Simulation summary

Compound & Symmetry & Case & Method & Remark & Result \\
\hline
Ca$_5$InGa$_2$ & Fmmm & Ca$_{\mathrm{i}}^{×}$, 32-atom supercell, referenced to the pure elements & DFT-r2SCAN & - & E$_{form}$ 0.94 eV \\
Li$_2$TlCl$_3$ & - & (010) slab, thickness: approx. 8 Å, indexing: ordered cell, substitution: Cs for outermost Tl & DFT (LDA) & - & EA 1.97 eV \\
Mg2InN & P63/mmc & (11-20) surface, 6.4 Å film & DFT-r2SCAN & doubtful: the cells may differ in a second way, such as a distortion that only some of them made, so their differences needn't come from the stated change & workfunction 3.63 eV \\
Pb$_5$SSe$_2$Te$_2$(100) slab & Immm & 8.8-Å-thick slab & WC & - & EA 3.67 eV \\